First-principles data

## Mn3CaLi2O8 (R-3m)
HSE06 results
maximum spin magnetic moment on a single atom: 2.704 Bohr magnetons

## Au4NaSb2 (R-3m)
PBE results
volume per atom: 23.4 Å³/atom

## ordered Hf0.25Zr0.75O2 (I-42m), -2.4% biaxial strain in the (001) plane
PBE results
unit cell dimension a: 4.986 Å
c: 10.67 Å
density ρ: 7.261 g/cm^3
mean NN distance: 2.045 Å
shortest Hf–neighbor distance in the first coordination shell: 2.035 Å
distance from hafnium to the furthest atom in its first coordination sphere: 2.035 Å

## Ag2TaNbO6 (R3), +3% biaxial strain in the (0001) plane
HSE06@PBE results
calculated direct band gap: 3.706 eV